MgAuIn [F-43m] was studied in HSE06, where its elastic constant C44 equals 21.49 GPa, its Poisson's ratio (Hill average) equals 0.363, its longitudinal speed of sound in a polycrystal equals 3.431 km/s, its transverse speed of sound in a polycrystal equals 1.591 km/s and its elastic Debye temperature equals 188.7 K.
Y$_4$HfRu [P4/mmm] was studied in PET-MAD-S 1.6 (machine-learned potential), where its elastic constant C44 equals 27.23 GPa, its Poisson's ratio (Hill average) equals 0.282, its longitudinal speed of sound in a polycrystal equals 3.664 km/s, its transverse speed of sound in a polycrystal equals 2.020 km/s and its elastic Debye temperature equals 223.5 K.
Within MACE-MPA-0 (machine-learned potential), Ba$_2$SrIn$_2$ [P$\bar{3}$m1] is found to have an elastic constant C44 of 11.09 GPa, a Poisson's ratio (Hill average) of 0.296, a longitudinal speed of sound in a polycrystal of 2.453 km/s, a transverse speed of sound in a polycrystal of 1.320 km/s and an elastic Debye temperature of 124.7 K.
Within PET-OMAD-S (machine-learned potential), ordered Hf$_{1.5}$Zr$_{0.5}$BiP [P3m1] is found to have an elastic constant C44 of 104.9 GPa, a Poisson's ratio (Hill average) of 0.280, a longitudinal speed of sound in a polycrystal of 4.217 km/s, a transverse speed of sound in a polycrystal of 2.330 km/s and an elastic Debye temperature of 280.8 K.
Cs2RbNa3As2 [R-3m] was studied in SevenNet-l3i5 (machine-learned potential), where its elastic constant C44 equals 5.75 GPa, its highest zone-centre vibration of the computed cell equals 237.4 cm⁻¹, its Poisson's ratio (Hill average) equals 0.317, its longitudinal speed of sound in a polycrystal equals 2.517 km/s, its transverse speed of sound in a polycrystal equals 1.304 km/s and its elastic Debye temperature equals 126.6 K.
Within PET-OMAD-S (machine-learned potential), CaCu2GaAl [I-4m2] is found to have an elastic constant C44 of 37.94 GPa, a Poisson's ratio (Hill average) of 0.315, a longitudinal speed of sound in a polycrystal of 4.755 km/s, a transverse speed of sound in a polycrystal of 2.471 km/s and an elastic Debye temperature of 318.8 K.
NaLaTe2 [R3m] was studied in PET-MAD-S 1.6 (machine-learned potential), where its elastic constant C44 equals 2.98 GPa, its Poisson's ratio (Hill average) equals 0.358, its longitudinal speed of sound in a polycrystal equals 2.895 km/s, its transverse speed of sound in a polycrystal equals 1.363 km/s and its elastic Debye temperature equals 138.6 K.
In3B2NP4 [R3m] was studied in PET-MAD-S 1.6 (machine-learned potential), where its elastic constant C44 equals 48.15 GPa, its Poisson's ratio (Hill average) equals 0.278, its Vickers hardness (empirical estimate) equals 7.490 GPa, its longitudinal speed of sound in a polycrystal equals 5.823 km/s, its transverse speed of sound in a polycrystal equals 3.229 km/s and its elastic Debye temperature equals 411.7 K.
Within PET-OMat-S+D3(BJ) (machine-learned potential), BaCaPI [R3m] is found to have an elastic constant C44 of 20.11 GPa, a Poisson's ratio (Hill average) of 0.250, a longitudinal speed of sound in a polycrystal of 3.740 km/s, a transverse speed of sound in a polycrystal of 2.160 km/s and an elastic Debye temperature of 221.1 K.
Within CAM-B3LYP, BaSr$_2$CoSi$_2$O$_8$ [P$\bar{3}$m1] (remark: doubtful: the result may have an error that comes from the set-up or the analysis) is found to have an elastic constant C44 of 58.17 GPa.
Pt$_2$Zn$_2$Sn [P$\bar{3}$m1] was studied in SevenNet-0 (machine-learned potential), where its elastic constant C44 equals 15.15 GPa, its Poisson's ratio (Hill average) equals 0.429, its longitudinal speed of sound in a polycrystal equals 3.513 km/s, its transverse speed of sound in a polycrystal equals 1.238 km/s and its elastic Debye temperature equals 158.8 K.
ScPd$_5$Sb [P4/mmm] was studied in SevenNet-l3i5 (machine-learned potential), where its elastic constant C44 equals 50.68 GPa, its Poisson's ratio (Hill average) equals 0.364, its longitudinal speed of sound in a polycrystal equals 4.398 km/s, its transverse speed of sound in a polycrystal equals 2.034 km/s and its elastic Debye temperature equals 262.1 K.
Within PET-OMAD-S (machine-learned potential), ordered In$_{0.5}$Al$_{0.5}$Sb [P3m1] is found to have an elastic constant C44 of 19.78 GPa, a Poisson's ratio (Hill average) of 0.292, a Vickers hardness (empirical estimate) of 3.362 GPa, a longitudinal speed of sound in a polycrystal of 3.876 km/s, a transverse speed of sound in a polycrystal of 2.101 km/s and an elastic Debye temperature of 220.5 K.
Within MACE-MPA-0 (machine-learned potential), PdAuNiSn [P3m1] is found to have an elastic constant C44 of 19.92 GPa and a Poisson's ratio (Hill average) of 0.418.
TiZrIn [P6$_3$/mmc] was studied in PET-OMat-S (machine-learned potential), where its elastic constant C44 equals 51.00 GPa, its Poisson's ratio (Hill average) equals 0.282, its longitudinal speed of sound in a polycrystal equals 4.873 km/s, its transverse speed of sound in a polycrystal equals 2.686 km/s and its elastic Debye temperature equals 325.3 K.
Within PBEsol, AuAg2Sn [P3m1] is found to have an elastic constant C44 of -3.09 GPa, a Drude plasma energy (mean over directions) of 8.411 eV, a Drude plasma energy (in the basal plane) of 8.829 eV, a Drude plasma energy (along c) of 7.505 eV, a resistivity times mean free path, ρλ (mean over directions) of 9.057 10⁻¹⁶ Ω m² and a resistivity times mean free path, ρλ (in the basal plane) of 8.118 10⁻¹⁶ Ω m².
WZn2Ga [P4/mmm] was studied in PET-OMat-S (machine-learned potential), where its elastic constant C44 equals 66.93 GPa and its Poisson's ratio (Hill average) equals 0.366.
RhCuAl2 [P4/mmm] was studied in MACE-MPA-0 (machine-learned potential), where its elastic constant C44 equals 100.6 GPa, its Poisson's ratio (Hill average) equals 0.339, its longitudinal speed of sound in a polycrystal equals 6.081 km/s, its transverse speed of sound in a polycrystal equals 3.002 km/s and its elastic Debye temperature equals 423.0 K.
CaMgSi [F$\bar{4}$3m] was studied in PBEsol, where its elastic constant C44 equals 26.04 GPa, its Poisson's ratio (Hill average) equals 0.221, its longitudinal speed of sound in a polycrystal equals 6.544 km/s, its transverse speed of sound in a polycrystal equals 3.914 km/s and its elastic Debye temperature equals 441.8 K.
Within PET-OMat-S (machine-learned potential), HfNbCSb [P63mc] is found to have an elastic constant C44 of 102.9 GPa, a Poisson's ratio (Hill average) of 0.293, a longitudinal speed of sound in a polycrystal of 5.011 km/s, a transverse speed of sound in a polycrystal of 2.711 km/s and an elastic Debye temperature of 351.9 K.
VSnS2Se2 [P-3m1] was studied in HSE06+D3(BJ), where its elastic constant C44 equals 17.00 GPa, its largest spin moment on one atom equals 1.306 μB and its Poisson's ratio (Hill average) equals 0.314.
Within PET-MAD-S 1.6 (machine-learned potential), In5Ga2P3Sb4 [R3m] is found to have an elastic constant C44 of 22.85 GPa, a Poisson's ratio (Hill average) of 0.296, a Vickers hardness (empirical estimate) of 3.556 GPa, a longitudinal speed of sound in a polycrystal of 3.942 km/s, a transverse speed of sound in a polycrystal of 2.122 km/s and an elastic Debye temperature of 228.7 K.
Within PET-OMAD-S (machine-learned potential), Ti$_2$NbMoN$_4$ [P$\bar{6}$m2] is found to have an elastic constant C44 of 167.5 GPa, a Poisson's ratio (Hill average) of 0.251, a longitudinal speed of sound in a polycrystal of 8.569 km/s, a transverse speed of sound in a polycrystal of 4.939 km/s and an elastic Debye temperature of 761.3 K.
LaPt2Al2 [P4/mmm] was studied in MACE-MPA-0 (machine-learned potential), where its elastic constant C44 equals 50.04 GPa, its Poisson's ratio (Hill average) equals 0.324, its longitudinal speed of sound in a polycrystal equals 4.236 km/s, its transverse speed of sound in a polycrystal equals 2.161 km/s and its elastic Debye temperature equals 265.9 K.
Li3VTe4 [P-43m] was studied in rev-vdW-DF2, where its elastic constant C44 equals 1.37 GPa and its Poisson's ratio (Hill average) equals 0.344.
RbK5P2 [P3m1] was studied in PET-OMat-S+D3(BJ) (machine-learned potential), where its elastic constant C44 equals 5.93 GPa, its Poisson's ratio (Hill average) equals 0.287, its longitudinal speed of sound in a polycrystal equals 3.494 km/s, its transverse speed of sound in a polycrystal equals 1.910 km/s and its elastic Debye temperature equals 194.3 K.
Within MACE-MPA-0 (machine-learned potential), Li2GaBSe4 [I-4] is found to have an elastic constant C44 of 30.38 GPa, a Poisson's ratio (Hill average) of 0.295, a longitudinal speed of sound in a polycrystal of 4.019 km/s, a transverse speed of sound in a polycrystal of 2.168 km/s and an elastic Debye temperature of 260.0 K.
Ca$_2$AgAu [Fm$\bar{3}$m] was studied in r2SCAN, where its elastic constant C44 equals 21.89 GPa, its Poisson's ratio (Hill average) equals 0.321, its longitudinal speed of sound in a polycrystal equals 3.349 km/s, its transverse speed of sound in a polycrystal equals 1.719 km/s and its elastic Debye temperature equals 198.2 K.
HfRu$_4$Zn$_2$Ge [P4/mmm] was studied in PET-OMat-S (machine-learned potential), where its elastic constant C44 equals 99.80 GPa, its Poisson's ratio (Hill average) equals 0.306, its longitudinal speed of sound in a polycrystal equals 5.227 km/s, its transverse speed of sound in a polycrystal equals 2.762 km/s and its elastic Debye temperature equals 376.3 K.
Within PET-MAD-S 1.6 (machine-learned potential), Pt$_3$AuZn$_4$ [P4/mmm] is found to have an elastic constant C44 of 58.31 GPa, a Poisson's ratio (Hill average) of 0.348, a longitudinal speed of sound in a polycrystal of 3.823 km/s, a transverse speed of sound in a polycrystal of 1.848 km/s and an elastic Debye temperature of 253.1 K.
Within SevenNet-l3i5 (machine-learned potential), Cs$_2$PbF$_2$Cl$_2$ [I4/mmm] is found to have an elastic constant C44 of 6.13 GPa, a Poisson's ratio (Hill average) of 0.272, a longitudinal speed of sound in a polycrystal of 2.800 km/s, a transverse speed of sound in a polycrystal of 1.567 km/s and an elastic Debye temperature of 164.6 K.
Sr$_3$Sc$_2$O$_5$Te [P4/mmm] was studied in MACE-MPA-0 (machine-learned potential), where its elastic constant C44 equals 36.92 GPa, its Poisson's ratio (Hill average) equals 0.271, its longitudinal speed of sound in a polycrystal equals 5.467 km/s, its transverse speed of sound in a polycrystal equals 3.065 km/s and its elastic Debye temperature equals 389.9 K.